Computed values

formula & space group & theory & calculated E$_{gap}$ [eV] \\
\hline
YB3 & P4/mbm & PBE & 0.00 \\
K3GaAs2 & Ibam & HSE06 & 1.26 \\
KBa$_{2}$ScTe$_{4}$ & Cmmm, orthorhombic & HSE06 & 1.93 \\
Os$_{2}$MnGe & Fm$\bar{3}$m, cubic & r²SCAN & 0.00 \\
Ca$_{2}$BeReN$_{4}$ & I$\bar{4}$, tetragonal & HSE06 & 0.66 \\
YBeScO4 & Pnma & HSE06 & 6.14 \\
LiSbS$_{2}$ & C2/c, monoclinic & DD-r²SCANH with spin-orbit coupling & 1.00 \\
Mg$_{2}$H(BH$_{4}$)$_{3}$ & R32, rhombohedral & HSE06 & 6.91 \\